Relaxed structures from a DFT study of the aqueous cleavage of the Si-Si bond of SiH3-SiH3 (a cluster model of silicon) by HF; 1 further explicit water

They can include metastable forms and fragments. Learned potentials proposed many of the starting structures.

The reactants' complex (1 F, 9 H, 1 O and 2 Si atoms, singlet), relaxed in B3LYP-D4 in a continuum of water:
13
pbc="F F F"
Si -1.349 -0.671 -0.98
Si -1.377 0.301 1.157
F 2.156 -1.497 0.279
O 2.062 0.96 -0.072
H -1.296 -2.153 -0.881
H -2.58 -0.294 -1.726
H -0.171 -0.203 -1.757
H -2.66 -0.016 1.84
H -0.262 -0.215 1.991
H -1.254 1.779 1.055
H 1.657 1.172 -0.93
H 2.127 -0.524 0.129
H 2.947 1.361 -0.105

The products' complex (1 F, 9 H, 1 O and 2 Si atoms, singlet), relaxed in B3LYP-D4 in a continuum of water:
13
pbc="F F F"
Si -0.35 1.827 -0.04
Si 0.994 -1.932 1.113
F 0.031 2.859 1.204
O -0.852 0.313 -1.947
H 0.897 1.058 -0.201
H -0.675 2.762 -1.133
H -1.489 1.075 0.515
H 2.369 -1.449 0.837
H 0.317 -0.998 2.046
H 1.055 -3.284 1.722
H -1.77 0.39 -2.253
H -0.755 -0.622 -1.704
H 0.229 -1.999 -0.158
